DFT results

Crystal & Symmetry & System & Theory & Result \\
\hline
MgIr$_{2}$Sn$_{2}$ & P$\bar{3}$m1 & (11$\bar{2}$0) biaxial strain, ε = +1.5% & PET-OMat-S (machine-learned potential) & lowest optical phonon frequency at Γ (imaginary shown as negative) 67.46 cm^-1 \\
CuAlGe$_{2}$O$_{6}$ & R3 & at a pressure of 8 GPa & rigid-ion Morse (force field) & lowest optical phonon frequency at Γ (imaginary shown as negative) 155.2 cm^-1 \\
TaWMoN$_{3}$ & R3 & - & r2SCAN meta-GGA & lowest optical phonon frequency at Γ (imaginary shown as negative) 151.2 cm^-1 \\
InGa$_{3}$P$_{3}$Sb & P3m1 & (11$\bar{2}$0) biaxial strain, ε = -1.6% & r2SCAN meta-GGA & lowest optical phonon frequency at Γ (imaginary shown as negative) 42.94 cm^-1 \\
ZrHfN$_{2}$ & Pmma & - & DFT (PBEsol) & lowest optical phonon frequency at Γ (imaginary shown as negative) 131.4 cm^-1; λ$_{e}$-ph 0.352; electronic MFP λ$_{e}$ (T = 300 K) 10.00 nm \\
Zr$_{2}$AgZn & P4/mmm & - & rev-vdW-DF2 & lowest optical phonon frequency at Γ (imaginary shown as negative) 102.1 cm^-1 \\
Pt$_{3}$PdSi$_{2}$ & C222 & - & r2SCAN meta-GGA & lowest optical phonon frequency at Γ (imaginary shown as negative) 90.11 cm^-1 \\
1T-hafnium disulfide & P$\bar{3}$m1 & shear strain of +1.5% between the [1$\bar{1}$00] and [11$\bar{2}$0] directions & rVV10 & lowest optical phonon frequency at Γ (imaginary shown as negative) 134.8 cm^-1; direction-averaged lattice contribution to the thermal conductivity at 300 K 10.28 W/m·K; κ$_{L}$ perpendicular to c at 300 K 13.84 W/m·K; average lattice thermal conductivity of the isotopically pure crystal at 300 K 10.34 W/m·K \\
BaCaAs12 & Pm & - & PET-OMat-S (machine-learned potential) & lowest optical phonon frequency at Γ (imaginary shown as negative) -29.29 cm^-1 \\
LuScCS & R3m & - & PET-OMat-S (machine-learned potential) & lowest optical phonon frequency at Γ (imaginary shown as negative) 146.6 cm^-1 \\
AlB3P2As2 & P3m1 & -2% biaxial strain in the (0001) plane & DFT (PBEsol) & lowest optical phonon frequency at Γ (imaginary shown as negative) 56.08 cm^-1 \\
zinc silicon arsenide & Pna2$_{1}$ & - & DFT (PBEsol) & lowest optical phonon frequency at Γ (imaginary shown as negative) 57.88 cm^-1 \\